| Crystal | Space group | Case | Theory | Lattice constant a [Å] | Lattice constant b [Å] | Lattice constant c [Å] | Density [g/cm³] | Mean distance to the nearest neighbour [Å] | Shortest distance from Al to its first shell of neighbours [Å] |
|---|---|---|---|---|---|---|---|---|---|
| Zn2GaAl | #12 | at 8 gigapascals | r²SCAN | 9.039 | 2.735 | 4.693 | 6.608 | 2.698 | 2.708 |